Calculated properties

| Compound | Symmetry | System | Method | Remark | ΔE_sub [eV] |
|---|---|---|---|---|---|
| TiTaC2 | I41/amd | point defect N(C), 1 out of 16 | r2SCAN-L | doubtful: it includes the strain energy of another functional's geometry | -1.4 |
| L12 AuCu3 | - | point defect Pb(Au), 1 out of 8 | HSE06 hybrid DFT | doubtful: it includes the strain energy of another functional's geometry | 0.9 |
| Mg2VRh5B2 | P4/mbm | point defect Ti(V), 1 out of 4 | HSE06 hybrid DFT | doubtful | -1.1 |
| Zr2TiS3Se3 | - | Sn substituting for Zr (next to 3 S and 3 Se) in a sheet, 1 in 6 | PET-OMat-S (machine-learned potential) | - | 3.8 |